Computed values

r²SCAN run on Zr3Ru (Immm) finished: mass density = 7.739 g/cm^3, average distance from each atom to its closest neighbor = 2.798 Å, lattice parameter a = 3.336 Å, unit-cell edge length b = 4.906 Å, c lattice constant = 9.827 Å, Zr-site bond length averaged over the 8 nearest neighbours = 3.026 Å
HSE run on FeSi-type ruthenium monosilicide (No. 198), +1.5% biaxial strain in the (001) plane finished: mass density = 8.222 g/cm^3, average distance from each atom to its closest neighbor = 2.370 Å, shortest Ru nearest-neighbour distance = 2.370 Å, distance from Ru to its farthest first-shell neighbor = 2.894 Å, strain perpendicular to the (001) plane = -1.456 % [experiment: unstrained RuSi (cubic, T^4, P213): density 8.3 g/cm³]
r²SCAN run on Ga4AsBi3 (No. 121) finished: mass density = 6.915 g/cm^3, average distance from each atom to its closest neighbor = 2.588 Å, lattice parameter a = 6.180 Å, c lattice constant = 12.33 Å, Bi-site bond length averaged over the 4 nearest neighbours = 2.738 Å
r²SCAN run on Ta2NbGeSi5 (No. 5) finished: mass density = 8.371 g/cm^3, average distance from each atom to its closest neighbor = 2.568 Å, lattice parameter a = 4.811 Å, unit-cell edge length b = 8.348 Å, c lattice constant = 6.597 Å, conventional-cell β = 90.08 deg
r²SCAN run on Hf3ZrSe8 (No. 10) finished: mass density = 6.859 g/cm^3, average distance from each atom to its closest neighbor = 2.637 Å, lattice parameter a = 6.605 Å, unit-cell edge length b = 3.826 Å, c lattice constant = 12.05 Å, conventional-cell β = 90.02 deg
r²SCAN run on NbCu2Ag (No. 123) finished: mass density = 9.298 g/cm^3, average distance from each atom to its closest neighbor = 2.731 Å, lattice parameter a = 2.739 Å, c lattice constant = 7.802 Å, Cu-site bond length averaged over the 12 nearest neighbours = 2.746 Å
r²SCAN run on Hf3Zn (No. 123) finished: mass density = 12.35 g/cm^3, average distance from each atom to its closest neighbor = 2.950 Å, lattice parameter a = 3.181 Å, c lattice constant = 7.980 Å, Zn-site bond length averaged over the 12 nearest neighbours = 2.987 Å
r²SCAN run on Ni2Ag5 (No. 12) finished: mass density = 10.19 g/cm^3, average distance from each atom to its closest neighbor = 2.661 Å, lattice parameter a = 8.911 Å, unit-cell edge length b = 3.863 Å, c lattice constant = 6.276 Å, conventional-cell β = 97.80 deg
r²SCAN+D3(BJ) run on Hf2TaReS4Se4 (No. 12) finished: mass density = 7.537 g/cm^3, average distance from each atom to its closest neighbor = 2.498 Å, lattice parameter a = 12.14 Å, unit-cell edge length b = 6.967 Å, c lattice constant = 8.550 Å, conventional-cell β = 134.6 deg
r²SCAN run on Sc2AlN3 (C2/m) finished: mass density = 4.222 g/cm^3, average distance from each atom to its closest neighbor = 2.114 Å, lattice parameter a = 10.24 Å, unit-cell edge length b = 3.095 Å, c lattice constant = 8.707 Å, conventional-cell β = 115.1 deg
r²SCAN run on BaMgGe (No. 216) finished: mass density = 3.957 g/cm^3, average distance from each atom to its closest neighbor = 3.172 Å, average distance between Mg and its 4 nearest neighbours = 3.172 Å, average distance between Ba and its 4 nearest neighbours = 3.172 Å [experiment: BaMgGe (anti-PbFCl type, P4/nmm): density 4.54 g/cm³ (directly measured density)]
r²SCAN run on BeCu2BrCl3 (No. 8) finished: mass density = 3.640 g/cm^3, average distance from each atom to its closest neighbor = 2.137 Å, lattice parameter a = 7.649 Å, unit-cell edge length b = 7.792 Å, c lattice constant = 6.171 Å, conventional-cell β = 126.9 deg
r²SCAN run on Zr2PtRuSi2 (No. 31) finished: mass density = 9.138 g/cm^3, average distance from each atom to its closest neighbor = 2.562 Å, lattice parameter a = 3.946 Å, unit-cell edge length b = 6.607 Å, c lattice constant = 7.456 Å, Ru-site bond length averaged over the 12 nearest neighbours = 2.813 Å
r²SCAN run on Al5PAs4 (No. 119) finished: mass density = 3.452 g/cm^3, average distance from each atom to its closest neighbor = 2.436 Å, lattice parameter a = 3.988 Å, c lattice constant = 28.16 Å, Al-site bond length averaged over the 4 nearest neighbours = 2.441 Å
r²SCAN run on ZnCdSi2Ge2O10 (C2) finished: mass density = 5.242 g/cm^3, average distance from each atom to its closest neighbor = 1.795 Å, lattice parameter a = 6.755 Å, unit-cell edge length b = 8.268 Å, c lattice constant = 6.827 Å, conventional-cell β = 116.4 deg
r²SCAN run on MgCdHg4Te6 (P3m1) finished: mass density = 6.705 g/cm^3, average distance from each atom to its closest neighbor = 2.834 Å, lattice parameter a = 4.641 Å, c lattice constant = 22.64 Å, Hg-site bond length averaged over the 4 nearest neighbours = 2.846 Å